First-principles data

low-density a-InGaZnO4 model with ρ = 5.24 g·cm⁻³, In atom (neighbours O at 2.12, 2.13, 2.20, 2.22, 2.24 and 2.40 Å; nearest metal Zn at 3.06 Å; 4.86 Å from the defect) at an O vacancy (charge +1; the missing O was bonded to 2 In and 1 Zn; nearest metals In at 2.0 Å, In at 2.0 Å, Zn at 2.2 Å, Zn at 3.1 Å and Ga at 3.1 Å); HSE06 on r2SCAN geometries (remark: a learned potential made the glass; this form is never the stable one in HSE06); net s spin on the atom (in its PAW sphere): 0.003 electrons; net p spin on the atom (in its PAW sphere): 0.001 electrons; net d spin on the atom (in its PAW sphere): 0.000 electrons
amorphous In-Zn oxide (In:Zn = 5:1), O atom (neighbours In at 2.18 Å (which has 5 O), In at 2.19 Å (6 O), In at 2.25 Å (5 O), In at 2.42 Å (6 O); 3.49 Å from the defect) at an O vacancy (charge +1; the missing O was bonded to 1 In and 2 Zn; nearest metals Zn at 1.8 Å, In at 2.0 Å, Zn at 2.3 Å, In at 3.1 Å and In at 3.6 Å); HSE06 on r2SCAN geometries (remark: a learned potential made the glass; it may ionize in a larger cell; this form is never the stable one in HSE06); net s spin on the atom (in its PAW sphere): 0.005 electrons; net p spin on the atom (in its PAW sphere): 0.050 electrons
non-crystalline In–Ga–Zn oxide with [In]:[Ga]:[Zn] = 1:1:2, O atom (neighbours Zn at 1.90 Å (which has 4 O), Zn at 1.96 Å (4 O), In at 2.10 Å (5 O), Zn at 2.13 Å (4 O); 2.4 Å from the defect) at interstitial H (charge 0; as H on metal; nearest metals Zn at 1.7 Å, In at 2.2 Å, Zn at 2.4 Å, Zn at 2.6 Å and Zn at 3.2 Å); LAK on r2SCAN geometries (remark: a learned potential made the glass; the structure isn't a minimum in HSE06; this form is never the stable one in HSE06); net s spin on the atom (in its PAW sphere): 0.006 electrons; net p spin on the atom (in its PAW sphere): 0.109 electrons
amorphous indium zinc oxide with an atomic In:Zn ratio of 1:5, Zn atom (neighbours O at 1.95, 2.02, 2.02 and 2.11 Å; H at 1.69 Å; nearest metal Zn at 2.95 Å; 1.69 Å from the defect) at interstitial H (charge 0; as H on metal; nearest metals Zn at 1.7 Å, Zn at 1.7 Å, Zn at 2.4 Å, Zn at 2.7 Å and Zn at 2.8 Å); r2SCAN (remark: a learned potential made the glass; this form is never the stable one in HSE06); net s spin on the atom (in its PAW sphere): -0.009 electrons; net p spin on the atom (in its PAW sphere): -0.005 electrons; net d spin on the atom (in its PAW sphere): 0.099 electrons
amorphous gallium zinc oxide with an atomic Ga:Zn ratio of 5:1, H atom (neighbours Ga at 1.71 Å (which has 3 O), Ga at 1.78 Å (4 O); nearest O at 2.44 and 2.48 Å) at an O vacancy holding one H (charge 0; as H on metal; the missing O was bonded to 3 Ga; nearest metals Ga at 1.6 Å, Ga at 1.8 Å, Ga at 2.0 Å, Ga at 3.5 Å and Ga at 3.5 Å); r2SCAN (remark: a learned potential made the glass; the structure isn't a minimum in HSE06; this form is never the stable one in HSE06); net s spin on the atom (in its PAW sphere): 0.069 electrons
non-crystalline In–Ga–Zn oxide with [In]:[Ga]:[Zn] = 2:3:1, In atom (neighbours O at 2.11, 2.12, 2.14, 2.21, 2.31 and 2.40 Å; nearest metal Ga at 2.94 Å; 2.97 Å from the defect) at interstitial H (charge 0; as H on metal; nearest metals Zn at 1.9 Å, Zn at 1.9 Å, In at 2.8 Å, In at 3.0 Å and Ga at 3.2 Å); LAK on r2SCAN geometries (remark: a learned potential made the glass; this form is never the stable one in HSE06); net s spin on the atom (in its PAW sphere): -0.001 electrons; net p spin on the atom (in its PAW sphere): -0.002 electrons; net d spin on the atom (in its PAW sphere): 0.000 electrons
non-crystalline In–Ga–Zn oxide with [In]:[Ga]:[Zn] = 4:1:1, Ga atom (neighbours O at 1.79, 1.82 and 1.87 Å; nearest metal Zn at 2.74 Å; 1.77 Å from the defect) with the most spin in its sphere at an O vacancy (charge +1; the missing O was bonded to 1 In, 1 Ga and 2 Zn; nearest metals Ga at 1.8 Å, In at 2.3 Å, Zn at 2.3 Å, Zn at 2.5 Å and Zn at 3.4 Å); HSE06 on r2SCAN geometries (remark: a learned potential made the glass; it may ionize in a larger cell; this form is never the stable one in HSE06); net s spin on the atom (in its PAW sphere): 0.082 electrons; net p spin on the atom (in its PAW sphere): 0.099 electrons; net d spin on the atom (in its PAW sphere): 0.008 electrons
amorphous gallium zinc oxide with an atomic Ga:Zn ratio of 2:1, Ga atom (neighbours O at 1.84, 1.90 and 1.91 Å; nearest metal Ga at 2.82 Å; 1.92 Å from the defect) with the most spin in its sphere at an O vacancy holding one H (charge 0; as H on metal; the missing O was bonded to 3 Ga; nearest metals Ga at 1.7 Å, Ga at 1.9 Å, Ga at 2.2 Å, Zn at 3.1 Å and Ga at 3.1 Å); LAK on r2SCAN geometries (remark: a learned potential made the glass; this form is never the stable one in HSE06); net s spin on the atom (in its PAW sphere): 0.130 electrons; net p spin on the atom (in its PAW sphere): 0.108 electrons; net d spin on the atom (in its PAW sphere): 0.004 electrons
amorphous gallium zinc oxide with an atomic Ga:Zn ratio of 1:1, O atom (neighbours Ga at 1.84 Å (which has 3 O), Ga at 1.98 Å (5 O), Zn at 1.98 Å (4 O); 2.78 Å from the defect) at an O vacancy holding one H (charge 0; as H on metal; the missing O was bonded to 2 Ga and 1 Zn; nearest metals Ga at 1.6 Å, Ga at 2.0 Å, Zn at 2.2 Å, Ga at 3.3 Å and Ga at 3.5 Å); LAK on r2SCAN geometries (remark: a learned potential made the glass; it may ionize in a larger cell; this form is never the stable one in HSE06); net s spin on the atom (in its PAW sphere): 0.009 electrons; net p spin on the atom (in its PAW sphere): 0.065 electrons
non-crystalline In–Ga–Zn oxide with [In]:[Ga]:[Zn] = 2:1:3, In atom (neighbours O at 2.04, 2.11, 2.12, 2.15 and 2.26 Å; nearest metal Ga at 2.93 Å; 4.78 Å from the defect) at an O vacancy (charge +1; the missing O was bonded to 2 In and 1 Zn; nearest metals In at 2.1 Å, In at 2.3 Å, Zn at 2.3 Å, In at 3.0 Å and In at 3.2 Å); r2SCAN (remark: a learned potential made the glass; this form is never the stable one in HSE06); net s spin on the atom (in its PAW sphere): 0.004 electrons; net p spin on the atom (in its PAW sphere): 0.003 electrons; net d spin on the atom (in its PAW sphere): 0.001 electrons
non-crystalline In–Ga–Zn oxide with [In]:[Ga]:[Zn] = 1:4:1, O atom (neighbours Ga at 1.85 Å (which has 5 O), Ga at 2.03 Å (4 O), Zn at 2.04 Å (5 O), In at 2.15 Å (6 O); 2.8 Å from the defect) at an O vacancy (charge +1; the missing O was bonded to 2 Ga; nearest metals Ga at 1.9 Å, Ga at 2.4 Å, Zn at 2.7 Å, Ga at 2.9 Å and Zn at 3.0 Å); LAK on r2SCAN geometries (remark: a learned potential made the glass; this form is never the stable one in HSE06); net s spin on the atom (in its PAW sphere): 0.008 electrons; net p spin on the atom (in its PAW sphere): 0.049 electrons
amorphous In-Zn oxide (In:Zn = 1:3), Zn atom (neighbours O at 1.92, 1.97, 1.97 and 2.09 Å; nearest metal Zn at 2.89 Å; 2.38 Å from the defect) at interstitial H (charge 0; as H on metal; nearest metals Zn at 1.8 Å, Zn at 1.8 Å, Zn at 2.4 Å, Zn at 3.0 Å and Zn at 3.1 Å); LAK on r2SCAN geometries (remark: a learned potential made the glass; the structure isn't a minimum in HSE06; this form is never the stable one in HSE06); net s spin on the atom (in its PAW sphere): -0.003 electrons; net p spin on the atom (in its PAW sphere): -0.003 electrons; net d spin on the atom (in its PAW sphere): 0.002 electrons
non-crystalline In–Ga–Zn oxide with [In]:[Ga]:[Zn] = 1:3:2, Zn atom (neighbours O at 1.93, 2.02, 2.03 and 2.32 Å; H at 1.82 Å; nearest metal Ga at 2.96 Å; 1.82 Å from the defect) at an O vacancy holding one H (charge 0; as H on metal; the missing O was bonded to 1 In, 1 Ga and 1 Zn; nearest metals Zn at 1.8 Å, Ga at 1.8 Å, In at 2.5 Å, Ga at 3.1 Å and Zn at 3.2 Å); HSE06 on r2SCAN geometries (remark: a learned potential made the glass; this form is never the stable one in HSE06); net s spin on the atom (in its PAW sphere): 0.007 electrons; net p spin on the atom (in its PAW sphere): 0.007 electrons; net d spin on the atom (in its PAW sphere): 0.004 electrons
amorphous gallium zinc oxide with an atomic Ga:Zn ratio of 1:5, Zn atom (neighbours O at 1.97, 1.98, 1.99 and 2.00 Å; nearest metal Zn at 2.74 Å; 4.61 Å from the defect) at an O vacancy (charge +1; the missing O was bonded to 1 Ga and 2 Zn; nearest metals Ga at 1.8 Å, Zn at 1.9 Å, Zn at 2.0 Å, Zn at 3.2 Å and Ga at 3.2 Å); HSE06 on r2SCAN geometries (remark: a learned potential made the glass; this form is never the stable one in HSE06); net s spin on the atom (in its PAW sphere): 0.002 electrons; net p spin on the atom (in its PAW sphere): 0.003 electrons; net d spin on the atom (in its PAW sphere): 0.002 electrons
non-crystalline In–Ga–Zn oxide with [In]:[Ga]:[Zn] = 3:2:1, O atom (neighbours In at 2.07 Å (which has 4 O), In at 2.11 Å (5 O), In at 2.26 Å (6 O); 2.43 Å from the defect) at interstitial H (charge 0; as H on metal; nearest metals Ga at 1.9 Å, In at 2.4 Å, In at 2.5 Å, In at 2.6 Å and Ga at 2.9 Å); r2SCAN (remark: a learned potential made the glass; this form is never the stable one in HSE06); net s spin on the atom (in its PAW sphere): 0.002 electrons; net p spin on the atom (in its PAW sphere): 0.059 electrons
non-crystalline In–Ga–Zn oxide with [In]:[Ga]:[Zn] = 3:1:2, In atom (neighbours O at 2.08, 2.10, 2.13, 2.16, 2.21 and 2.47 Å; nearest metal In at 3.12 Å; 5.01 Å from the defect) at an O vacancy (charge +1; the missing O was bonded to 2 In, 1 Ga and 1 Zn; nearest metals In at 1.7 Å, In at 1.9 Å, Ga at 2.2 Å, Zn at 3.0 Å and Ga at 3.4 Å); r2SCAN (remark: a learned potential made the glass; it may ionize in a larger cell; this form is never the stable one in HSE06); net s spin on the atom (in its PAW sphere): 0.002 electrons; net p spin on the atom (in its PAW sphere): 0.001 electrons; net d spin on the atom (in its PAW sphere): 0.001 electrons